First-principles data

Within binary-encounter-Bethe (BEB) theory on G0W0 levels//ωB97X-D3(BJ), gaseous Ni(MeCp)2 (name: bis(methylcyclopentadienyl)nickel) (remark: not checked against measurements) is found to have an electron-impact TICS at 50 eV of 31.9 Å², an electron-impact TICS at 70 eV of 33.8 Å², an electron-impact TICS at 100 eV of 33.2 Å², an electron-impact TICS at 200 eV of 27.0 Å², an electron-impact TICS at 500 eV of 16.3 Å² and an electron-impact TICS at 1000 eV of 10.1 Å².

gaseous CrCp(CO)2(NO) (name: dicarbonyl(cyclopentadienyl)(nitrosyl)chromium) was studied in binary-encounter-Bethe (BEB) theory on Hartree-Fock orbitals with an ωB97M-V threshold (remark: not checked against measurements; its ionization threshold is unsure), where its electron-impact TICS at 50 eV equals 19.0 Å², its electron-impact TICS at 70 eV equals 21.0 Å², its electron-impact TICS at 100 eV equals 21.2 Å², its electron-impact TICS at 200 eV equals 17.9 Å², its electron-impact TICS at 500 eV equals 11.1 Å² and its electron-impact TICS at 1000 eV equals 6.87 Å².

gaseous TaOI (name: iodooxotantalum) was studied in binary-encounter-Bethe (BEB) theory on G0W0 levels//ωB97X-D3(BJ) (remark: not checked against measurements; a ground state's spin is unsure), where its electron-impact TICS at 50 eV equals 12.3 Å², its electron-impact TICS at 70 eV equals 12.4 Å², its electron-impact TICS at 100 eV equals 11.6 Å², its electron-impact TICS at 200 eV equals 8.90 Å², its electron-impact TICS at 500 eV equals 5.11 Å² and its electron-impact TICS at 1000 eV equals 3.08 Å².

gaseous Ru(CO)3(NMe3) (name: tricarbonyl(trimethylamine)ruthenium) was studied in binary-encounter-Bethe (BEB) theory on G0W0 levels//ωB97X-D3(BJ) (remark: not checked against measurements), where its electron-impact TICS at 50 eV equals 25.5 Å², its electron-impact TICS at 70 eV equals 27.5 Å², its electron-impact TICS at 100 eV equals 27.3 Å², its electron-impact TICS at 200 eV equals 22.3 Å², its electron-impact TICS at 500 eV equals 13.5 Å² and its electron-impact TICS at 1000 eV equals 8.25 Å².

gaseous WH (name: tungsten monohydride) was studied in binary-encounter-Bethe (BEB) theory on G0W0 levels//ωB97X-D3(BJ) (remark: not checked against measurements), where its electron-impact TICS at 50 eV equals 8.10 Å², its electron-impact TICS at 70 eV equals 7.97 Å², its electron-impact TICS at 100 eV equals 7.37 Å², its electron-impact TICS at 200 eV equals 5.53 Å², its electron-impact TICS at 500 eV equals 3.13 Å² and its electron-impact TICS at 1000 eV equals 1.87 Å².

Within binary-encounter-Bethe (BEB) theory on G0W0 levels//ωB97X-D3(BJ), gaseous MoCp2(NH2) (name: amidobis(cyclopentadienyl)molybdenum) (remark: not checked against measurements) is found to have an electron-impact TICS at 50 eV of 34.8 Å², an electron-impact TICS at 70 eV of 35.9 Å², an electron-impact TICS at 100 eV of 34.4 Å², an electron-impact TICS at 200 eV of 26.8 Å², an electron-impact TICS at 500 eV of 15.6 Å² and an electron-impact TICS at 1000 eV of 9.39 Å².

gaseous P(NEt2)2(OH) (name: bis(diethylamino)(hydroxy)phosphine) was studied in binary-encounter-Bethe (BEB) theory on G0W0 levels//ωB97X-D3(BJ) (remark: not checked against measurements), where its electron-impact TICS at 50 eV equals 32.8 Å², its electron-impact TICS at 70 eV equals 34.6 Å², its electron-impact TICS at 100 eV equals 33.6 Å², its electron-impact TICS at 200 eV equals 26.6 Å², its electron-impact TICS at 500 eV equals 15.5 Å² and its electron-impact TICS at 1000 eV equals 9.40 Å².

Within binary-encounter-Bethe (BEB) theory on Hartree-Fock orbitals with an ωB97M-V threshold, gaseous Zr(NMe2)3(O2CH) (name: tris(dimethylamido)(formato)zirconium) (remark: not checked against measurements) is found to have an electron-impact TICS at 50 eV of 28.8 Å², an electron-impact TICS at 70 eV of 31.2 Å², an electron-impact TICS at 100 eV of 30.9 Å², an electron-impact TICS at 200 eV of 25.1 Å², an electron-impact TICS at 500 eV of 15.0 Å² and an electron-impact TICS at 1000 eV of 9.16 Å².